Calculated properties

K5Ce2(SO4)6·H2O in Cc by HSE06 hybrid DFT -> calculated electronic band gap 0.25 eV
PtTa2Te6 in C2/m, No. 12 by r2SCAN+rVV10 -> occupation n_5d per Pt atom 8.9, occupied Pt 5d band center relative to the Fermi level -3.94 eV, occupation n_5d per Ta atom 4.1, occupied Ta 5d band center relative to the Fermi level -2.26 eV, occupation n_5s per Te atom 1.8, occupied Te 5s band center relative to the Fermi level -11.30 eV